First-principles data

When the (11-20) face of CHfNNb (R3m, #160) (film 4.8 angstroms in thickness) is calculated with r²SCAN, the WF is 3.62 eV.

When the (0001) face of AgGeLi2 (R-3m, #166) (film 14.4 angstroms in thickness) is calculated with GGA-PBE, the WF is 2.78 eV.

When the (110) surface of MoNiSi (F-43m) (7.9 Å film) is calculated with GGA-PBE, the WF is 4.69 eV.

We ran rev-vdW-DF2 on a neutral nitrogen interstitial defect in ordered W0.5Mo0.5Ru3 (P-6m2, #187) (cell size N_atoms = 24) and found that its electronic density of states near the Fermi level (within about 0.4 eV) is 0.758 states/eV per atom.

We ran rev-vdW-DF2 on the (11-20) face of GeMg2Se3 (P-3m1, #164) (film 7.9 angstroms in thickness) (remark: doubtful: it includes the strain energy of another functional's geometry) and found that its surface formation energy is 0.62 J/m2.

When the (010) face of M'-yttrium tantalate (P2/c, #13) (film 11.1 angstroms in thickness) is calculated with GGA-PBE, the mean distance to the closest neighbouring atom is 1.971 Å, the extent of the slab's atomic coordinates along the surface normal is 10.12 Å and the shortest interatomic distance d_min is 1.856 Å.

We ran HSE06@PBE on the (11-20) face of rhombohedral AlBiO3 (film 5.4 angstroms in thickness) and found that its E_vac − E_CBM is 2.43 eV.

When a neutral S interstitial in Cu2InGaS4 (I-4) (32-atom cell, from the pure elements) is calculated with MACE-MPA-0 (machine-learned potential), the ΔEf is 1.82 eV.

We ran GGA-PBEsol on the (010) face of CHfN2Ti2 (Immm, #71) (film 8.8 angstroms in thickness) and found that its theoretical bandgap energy is 0.00 eV.

When CdCuMgO3 (Cm, #8) is calculated with MACE-MPA-0 (machine-learned potential), the mean atomic volume is 13.5 Å³/atom.

When a 2D form of ordered InSe0.5S0.5 (P63mc, #186) (2-layer) is calculated with PBE+D3(BJ), the cleavage energy Ecl is 0.30 J/m2.

We ran GGA-PBE on the (100) face of AsIn3Sb2 (Imm2, #44) (film 6.9 angstroms in thickness) and found that its mean distance to the closest neighbouring atom is 2.744 Å, its extent of the slab's atomic coordinates along the surface normal is 5.214 Å and its shortest interatomic distance d_min is 2.654 Å.

We ran PET-OMat-S (machine-learned potential) on the (101) face of tetragonal tungsten disilicide (film 14.8 angstroms in thickness) and found that its surface formation energy is 2.10 J/m2.

We ran LAK on neutral antisite cobalt on the manganese sublattice in Co2MnTi (Fm-3m, #225) (32 atoms per supercell, pure elements as reference) (remark: doubtful: it includes the strain energy of another functional's geometry) and found that its ΔEf is 0.52 eV.

When H2MgMoO5 (P-1, #2) is calculated with GGA-PBEsol (remark: doubtful), the conduction-band effective mass is 3.66 m_0.

We ran HSE06@PBE on the (010) face of ordered Ga0.5Al0.5P (Pmc21, #26) (film 6.7 angstroms in thickness) and found that its ionisation energy is 6.05 eV.